First-principles data

Calculations on Sc4CSe3 (Cmmm) with PET-MAD-S 1.6 (machine-learned potential) yield an atomic volume of 18.5 Å³/atom.
Calculations on Ti2Ta2Pt4Al5Cu3 (Fmm2) with r2SCAN meta-GGA yield an atomic volume of 14.8 Å³/atom.
With r2SCAN meta-GGA, we obtain for InBaSb (Pnma) an atomic volume of 37.1 Å³/atom.
With r2SCAN+D4, we obtain for ordered In0.2Ga0.6Al0.2P (Cm) an atomic volume of 21.1 Å³/atom.